Calculated properties

r2SCAN+rVV10 predicts that the (150) facet of orthorhombic Sr3Bi2O (Cmcm) (top layer O, then Bi) has an electron work function of 3.38 eV.

Experimentally, NiSi (Pnma) has a work function of 4.84 eV (approximate value). r2SCAN meta-GGA gives the (001) facet of B31 nickel monosilicide (top layer Si, then Ni) an electron work function of 4.51 eV.

r2SCAN meta-GGA gives the (021) facet of orthorhombic NiAuF (Cmc2_1) (top layer a half-occupied layer of Au, then F) an electron work function of 5.79 eV.

r2SCAN meta-GGA predicts that the (101) facet of tetragonal WMo5Al2 (P-4m2) (top layer a half-occupied layer of Al, then 2 Mo) has an electron work function of 4.45 eV.

r2SCAN meta-GGA gives the (100) facet of orthorhombic ScPtGe (Pnma) (top layer 2 Sc, then PtGe) an electron work function of 2.91 eV.

r2SCAN meta-GGA gives the (100) facet of orthorhombic ZrMoSi (Pnma) (top layer Si, then Mo) an electron work function of 4.68 eV.

r2SCAN meta-GGA predicts that the (0001) facet of hexagonal Hf5Al3N (P6_3/mcm) (top layer a half-occupied layer of Hf2N, then Hf3Al3) has an electron work function of 3.65 eV.

r2SCAN meta-GGA gives the (041) facet of orthorhombic Gd2RuB6 (Pbam) (top layer B, then 2 B) an electron work function of 3.51 eV.